Computed values

We ran PBE0-D3(BJ)//ωB97X-D3(BJ) on the reactant complex of the gas-phase protolysis RhCl(CO)2 + (CH3)2NNH2 → Rh(CH3N(CH3)NH)(CO)2 + HCl (singlet) (remark: not checked against measurements) and found that its enthalpy relative to the separated reactants at 298 K is -155.4 kJ/mol.
When a free-standing 1.04 nm thick (100) film of RuAl (Pm-3m) (7 atomic layers, both faces Al-terminated, with 5.6 Cl atoms/nm² adsorbed in an ordered layer on the top face) is calculated with r²SCAN, the geometry-optimised interlayer separation (layers 1 and 2 from the top) is 1.356 Å, the geometry-optimised interlayer separation (layers 2 and 3 from the top) is 1.533 Å and the geometry-optimised interlayer separation (layers 3 and 4 from the top) is 1.486 Å.
We ran ωB97M-V//r²SCAN+rVV10 on AlMe2Cl adsorbed on 4H-SiC(0001), with one H on each top Si atom (non-dissociative adsorption, θ = 1.02 nm⁻²) (remark: not checked against measurements; counts from the monomer, though the vapour can be largely dimers) and found that its E_slab+ads − E_slab − E_ads,free is -0.46 eV.
We ran HSE06//r²SCAN+rVV10 on wurtzite-phase ZnO(0001), hydroxylated at 5.6 bridging OH per nm², with a subsequently adsorbed load of 0.9 HCl per nm² (cell area 1.08 nm²) (remark: a rebuilt layer, which a real surface needn't reach; the polar slab has an unscreened field) and found that its ΔE_vac vs. the unmodified surface (referenced to the potential deep in the slab) is 1.39 eV.